{"compound": "Mg3Cd3SSe5", "space_group": "P3m1", "method": "PET-OMat-S (machine-learned potential)", "enthalpy of formation [eV/atom]": -0.96}
{"compound": "YSb2", "space_group": "P4/nmm", "method": "r²SCAN", "volume per atom [A^3/atom]": 27.7}
{"compound": "CdI3", "space_group": "C2", "system": "+2.4% biaxial strain in the (100) plane", "method": "mBEEF", "strong optical absorption onset E_onset at 10 μm⁻¹ [eV]": 2.602, "R at 589 nm [%]": 18.22, "refractive index at 589 nm": 2.490, "imaginary part of the refractive index at 589 nm": 0.000, "refractive index at 193 nm": 2.111, "imaginary part of the refractive index at 193 nm": 0.529}
{"compound": "C18H12N2Te2", "space_group": "C2", "method": "rVV10", "calculated bandgap [eV]": 2.07}
{"compound": "Hg4SnSe2Te3", "space_group": "R-3m", "method": "WC", "remark": "doubtful", "DOS within ~0.2 eV of E_F [states/eV per atom]": 0.326}
{"compound": "V4PbC2As", "space_group": "P-6m2", "system": "on the lattice of V4GaC2As", "method": "r2SCAN-L", "calculated bandgap [eV]": 0.00}
{"compound": "BaGa2B2O7", "space_group": "Cmcm", "system": "-1.5% biaxial strain in the (001) plane", "method": "HSE06", "calculated bandgap [eV]": 6.02}
{"compound": "W2Mo2S2Te5Se", "space_group": "Cm", "system": "+3% biaxial strain in the (001) plane, other dimensions held", "method": "r2SCAN+D3(BJ)", "calculated minimum direct band gap [eV]": 1.013}
{"compound": "Cd5Zn2Se2Te5", "space_group": "R3m", "method": "SevenNet-0 (machine-learned potential)", "G_Hill [GPa]": 10.62, "polycrystalline Young's modulus (Hill) [GPa]": 29.11, "elastic constant C11 [GPa]": 51.39, "elastic constant C12 [GPa]": 29.59, "elastic constant C13 [GPa]": 28.01, "elastic constant C33 [GPa]": 62.78}
{"compound": "ZnHg4Se2Te3", "space_group": "I-4m2", "system": "+0.5% biaxial strain in the (001) plane", "method": "r²SCAN", "a [Å]": 4.499, "length of lattice vector c [Å]": 31.46, "calculated density [g/cm^3]": 7.345, "mean distance to the closest neighbouring atom [Å]": 2.708, "shortest Se–X distance (X in the first shell) [Å]": 2.707, "first-shell Se bond distance (max.) [Å]": 2.708}
{"compound": "FeTi2Si2", "space_group": "P4/mbm", "method": "r²SCAN", "magnetization M [μB per atom]": 0.38}
{"compound": "Cr2NiAg", "space_group": "P4/mmm", "method": "PBEsol", "volume per atom [A^3/atom]": 12.7}